Computed values

Q: What does PBE+D2 give for a sheet of ZrCl (two layers, parallel, Cl over Cl)?
A: The work function is 3.89 eV.

Q: What does rev-vdW-DF2 give for a 2D sheet of vanadium ditelluride (two stacked monolayers, same orientation, tellurium over hollow sites)?
A: The work function is 5.18 eV.

Q: What does PBE+D3(BJ) give for a sheet of B2S2Te (two layers, parallel, S over S)?
A: The work function is 3.68 eV.

Task: estimate the MS2 result for a 2D sheet of NbNBr (bilayer, 180° twist, Br on top of N) (remark: doubtful).
Answer: work function 4.66 eV

Q: What does PBE+D3(BJ) give for a sheet of TiS2 (two layers, parallel, S over Ti)?
A: The work function is 5.82 eV.

Q: What does rev-vdW-DF2 give for a sheet of IrO2 (two layers, parallel, O over O)?
A: The work function is 6.70 eV.

Task: estimate the RPBE+D3 result for a 2D sheet of tin ditelluride (bilayer, 180° twist, Te on top of Te).
Answer: work function 5.04 eV

Q: What does DFT-PBEsol give for a 2D sheet of tantalum disulfide (bilayer, parallel stacking, S over S)?
A: The work function is 6.04 eV.

Task: estimate the DFT (LDA) result for a 2D sheet of carbon (bilayer, parallel stacking, C over C) (remark: doubtful).
Answer: work function 4.48 eV

Q: What does DFT (LDA) give for a 2D sheet of vanadium disulfide (bilayer, parallel stacking, S over S)?
A: The work function is 5.76 eV.

Q: What does DFT (LDA) give for a 2D sheet of niobium disulfide (bilayer, one layer rotated by 180°, S at the hollow site)?
A: The work function is 6.35 eV.

Q: What does DFT (LDA) give for a 2D sheet of InYCl2 (remark: doubtful)?
A: The work function is 4.84 eV.